Calculated properties

[BEEF-vdW] Ag7Co (Fmmm): volume = 17.8 Å³/atom
[r2SCAN meta-GGA] InCuHf (P63mc): lowest optical phonon at the zone centre (negative if imaginary) = 99.57 cm⁻¹
[HSE12s] Mn2N (P63/mmc), +2.4% biaxial strain in the (0001) plane: density of states within about 0.2 eV of the Fermi level = 0.308 states/eV per atom, energy relative to the unstrained cell = 15.94 meV/atom, mean in-plane stress, positive in tension = 11.18 GPa
[HSE06 hybrid DFT] RhRuLaAs2 (I-4m2): calculated band gap = 0.00 eV